{"compound": "TaBiPb2O6", "space_group": "C2/m, monoclinic", "system": "ε_biax = -3% in the (100) plane", "method": "DFT-PBEsol", "volume [Å³/atom]": 14}
{"compound": "Cd4SSe2Te", "space_group": "P4/mmm", "system": "at 4.5 GPa", "method": "MACE-MPA-0 (machine-learned potential)", "volume [Å³/atom]": 23}
{"compound": "RbBrI6", "space_group": "R-3m", "method": "DFT-PBEsol", "volume [Å³/atom]": 46}
{"compound": "AlGa3NAs3", "space_group": "P3m1, trigonal", "method": "hybrid DFT (HSE06)", "volume [Å³/atom]": 20}
{"compound": "ZrTiCo2", "space_group": "P42/mmc", "method": "EAM (force field)", "volume [Å³/atom]": 15}
{"compound": "MoSn3Se2Te6", "space_group": "P3m1, trigonal", "method": "rev-vdW-DF2", "volume [Å³/atom]": 28}
{"compound": "Bi2ScO4Cl", "space_group": "P4/mmm, tetragonal", "method": "DFT-PBEsol", "volume [Å³/atom]": 15}
{"compound": "ZrBa6O8", "space_group": "Fm-3m, cubic", "method": "rigid-ion Morse (force field)", "volume [Å³/atom]": 21}